Calculated properties

monoclinic FeLi$_{3}$Mn$_{2}$O$_{6}$ (space group C2/m) by r²SCAN+U => hole mass along the b-axis 0.77 m_0, hole mass along the a-axis 4.9 m_0
orthorhombic LiO$_{9}$P$_{3}$Zn (space group P2$_{1}$2$_{1}$2$_{1}$) by DFT-r2SCAN => hole mass along the a-axis 7.8 m_0, c-axis hole effective mass 16 m_0, hole mass along the b-axis 20 m_0